CdZn2S2Se(11-20) surface (R3m, rhombohedral), 9.8 Å thick film | HSE06 | mean nearest-neighbour distance: 2.372 Å | distance between the top and bottom atomic planes of the slab: 8.932 Å | shortest interatomic distance: 2.249 Å
ordered RbMg0.5Cd0.5F3(110) surface (Fm-3m, cubic), 9.0 Å thick film | HSE06 | mean nearest-neighbour distance: 2.145 Å | distance between the top and bottom atomic planes of the slab: 8.571 Å | shortest interatomic distance: 1.866 Å